Simulation summary

formula & space group & case & method & S (600 K, doping 1e+18 cm⁻³) [μV K⁻¹] & S (600 K, doping 1e+19 cm⁻³) [μV K⁻¹] & S (600 K, doping 1e+20 cm⁻³) [μV K⁻¹] & S (600 K, doping 1e+21 cm⁻³) [μV K⁻¹] \\
\hline
SrY$_{2}$S$_{4}$ & Cmcm, #63 & hole transport & r2SCAN + SOC & 647 & 449 & 259 & 110 \\